First-principles data

Calculations on tetragonal LaCu$_{2}$Zn$_{2}$ (space group I4/mmm) (+2% biaxial strain parallel to (110)) with PET-OMAD-S (machine-learned potential) yield a lowest optical phonon at the zone centre (negative if imaginary) of 87.24 cm⁻¹.
Calculations on hexagonal CsLuSe$_{2}$ (space group P6$_{3}$/mmc) with GGA-PBEsol yield a lowest optical phonon at the zone centre (negative if imaginary) of 30.80 cm⁻¹, a mean electronic relative permittivity of 6.010, a long-wavelength refractive index (mean over directions) of 2.451 and a birefringence (extraordinary less ordinary index) of -0.189.
Calculations on cubic V$_{3}$W$_{5}$ (space group Im-3m) (+0.75% biaxial strain parallel to (110)) with r²SCAN yield a lowest optical phonon at the zone centre (negative if imaginary) of 148.4 cm⁻¹.
With r2SCAN+D3(BJ), we obtain for orthorhombic PH$_{2}$F$_{3}$ (space group Cmcm) (pressurized to 1.5 GPa) (remark: doubtful: it relaxed to a cell whose proportions differ from the given one's by over 8%) a lowest optical phonon at the zone centre (negative if imaginary) of -36.58 cm⁻¹.
Calculations on trigonal GaSnSb (space group P-3m1) (uniaxially strained by -1.5% along [1-100]) with MACE-MPA-0 (machine-learned potential) yield a lowest optical phonon at the zone centre (negative if imaginary) of 11.13 cm⁻¹.
With r²SCAN, we obtain for Sr4YSc7O16 (space group Pm) a lowest optical phonon at the zone centre (negative if imaginary) of 88.92 cm⁻¹, a mean electronic relative permittivity of 4.146 and a long-wavelength refractive index (mean over directions) of 2.036.
Calculations on orthorhombic La$_{2}$OSe$_{2}$ (space group Ibam) with MACE-MPA-0 (machine-learned potential) yield a lowest optical phonon at the zone centre (negative if imaginary) of 78.39 cm⁻¹.
Calculations on orthorhombic ordered Ga$_{0.75}$Al$_{0.25}$Sb$_{0.25}$As$_{0.75}$ (space group Pmm2) with GGA-PBEsol yield a lowest optical phonon at the zone centre (negative if imaginary) of 60.47 cm⁻¹, a mean lattice thermal conductivity at 300 K of 22.02 W/(m K) and a mean lattice thermal conductivity at 300 K with a single isotope of each element of 22.38 W/(m K).
With r²SCAN, we obtain for monoclinic Sr$_{6}$S$_{5}$Se (space group C2/m) a lowest optical phonon at the zone centre (negative if imaginary) of 97.50 cm⁻¹, a mean lattice thermal conductivity at 300 K of 7.388 W/(m K) and a mean lattice thermal conductivity at 300 K with a single isotope of each element of 7.450 W/(m K).
Calculations on CsNa2Sb (space group R3m) with GGA-PBEsol yield a lowest optical phonon at the zone centre (negative if imaginary) of 38.03 cm⁻¹.
Calculations on cubic Sc$_{2}$ZnIn (space group Fm-3m) with AM05 yield a lowest optical phonon at the zone centre (negative if imaginary) of 128.1 cm⁻¹.
Calculations on monoclinic RhCuTe$_{4}$ (space group P2/m) (uniaxially strained by -0.8% along [100]) with SevenNet-l3i5 (machine-learned potential) yield a lowest optical phonon at the zone centre (negative if imaginary) of 35.61 cm⁻¹.
Calculations on 1T-PdTe$_{2}$ (uniaxially strained by -1.5% along [0001]) with DFT-LDA yield a lowest optical phonon at the zone centre (negative if imaginary) of 84.12 cm⁻¹.
Calculations on tetragonal YZnSn$_{2}$ (space group P4/nmm) (-1% biaxial strain parallel to (001)) with HSE yield a lowest optical phonon at the zone centre (negative if imaginary) of 60.70 cm⁻¹.
Calculations on CuCdAlS3 (space group Cm) with PET-MAD-S 1.6 (machine-learned potential) yield a lowest optical phonon at the zone centre (negative if imaginary) of 57.04 cm⁻¹, a mean lattice thermal conductivity at 300 K of 4.224 W/(m K) and a mean lattice thermal conductivity at 300 K with a single isotope of each element of 4.264 W/(m K).
Calculations on HgCd3SeTe3 (space group P3m1) with r²SCAN yield a lowest optical phonon at the zone centre (negative if imaginary) of 19.38 cm⁻¹, a mean lattice thermal conductivity at 300 K of 1.628 W/(m K), a lattice thermal conductivity across the c axis at 300 K of 1.719 W/(m K), a lattice thermal conductivity along the c axis at 300 K of 1.448 W/(m K) and a mean lattice thermal conductivity at 300 K with a single isotope of each element of 1.639 W/(m K).
Calculations on Fe6SnGe (space group P4/mmm) with HSE yield a lowest optical phonon at the zone centre (negative if imaginary) of -133.5 cm⁻¹.
Calculations on tetragonal K$_{2}$PF$_{5}$ (space group I4mm) with r2SCAN+D3(BJ) yield a lowest optical phonon at the zone centre (negative if imaginary) of 76.20 cm⁻¹, a mean electronic relative permittivity of 2.133, a long-wavelength refractive index (mean over directions) of 1.460 and a birefringence (extraordinary less ordinary index) of -0.046.
With r2SCAN+D3(BJ), we obtain for monoclinic H$_{2}$HgF$_{4}$ (space group C2/m) a lowest optical phonon at the zone centre (negative if imaginary) of 86.08 cm⁻¹.
Calculations on monoclinic Ba$_{2}$LaSbO$_{6}$ (space group C2/m) with GGA-PBEsol yield a lowest optical phonon at the zone centre (negative if imaginary) of 50.82 cm⁻¹, a mean electronic relative permittivity of 4.411 and a long-wavelength refractive index (mean over directions) of 2.100.
With GGA-PBEsol, we obtain for beta-Cu$_{2}$HgI$_{4}$ (uniaxially strained by -3% along [001]) a lowest optical phonon at the zone centre (negative if imaginary) of 38.59 cm⁻¹.
Calculations on In2Te5 (space group I4/m) with DFT-LDA yield a lowest optical phonon at the zone centre (negative if imaginary) of 38.81 cm⁻¹.
With r²SCAN, we obtain for SrMo2Si2C (space group P4/mmm) (+3.6% shear strain between [100] and [001]) a lowest optical phonon at the zone centre (negative if imaginary) of 136.4 cm⁻¹.
With r²SCAN, we obtain for monoclinic NaGaSe$_{2}$O$_{8}$ (space group C2/m) a lowest optical phonon at the zone centre (negative if imaginary) of 83.95 cm⁻¹, a mean electronic relative permittivity of 2.888 and a long-wavelength refractive index (mean over directions) of 1.700.
With SevenNet-0 (machine-learned potential), we obtain for Sc4Au6LiCu (space group I4mm) a lowest optical phonon at the zone centre (negative if imaginary) of 24.90 cm⁻¹.
With LC-ωPBE, we obtain for K2O4RbRe (space group #82) (+1.6% biaxial (001) strain at constant perpendicular cell length) a lowest optical phonon at the zone centre (negative if imaginary) of 71.82 cm⁻¹.
Calculations on orthorhombic V$_{5}$Mo$_{3}$ (space group Pmm2) with PET-OMat-S (machine-learned potential) yield a lowest optical phonon at the zone centre (negative if imaginary) of 129.4 cm⁻¹.
With r²SCAN, we obtain for trigonal BaLu$_{2}$Se$_{3}$ (space group P-3m1) a lowest optical phonon at the zone centre (negative if imaginary) of 68.36 cm⁻¹.
Calculations on GaAlN2 (space group Pmmn) (at 4 GPa) with GGA-PBEsol yield a lowest optical phonon at the zone centre (negative if imaginary) of 157.8 cm⁻¹, a mean lattice thermal conductivity at 300 K of 20.71 W/(m K) and a mean lattice thermal conductivity at 300 K with a single isotope of each element of 20.84 W/(m K).
With PET-MAD-S 1.6 (machine-learned potential), we obtain for stannite Cu2CdSnS4 (space group I-42m) (+3.6% uniaxial strain along [100], other dimensions held) a lowest optical phonon at the zone centre (negative if imaginary) of 62.71 cm⁻¹.
With MACE-MPA-0 (machine-learned potential), we obtain for PdNi2In (space group P4/mmm) a lowest optical phonon at the zone centre (negative if imaginary) of 94.71 cm⁻¹.
With GGA-PBEsol, we obtain for rhombohedral RbYSSe (space group R3m) a lowest optical phonon at the zone centre (negative if imaginary) of 74.58 cm⁻¹.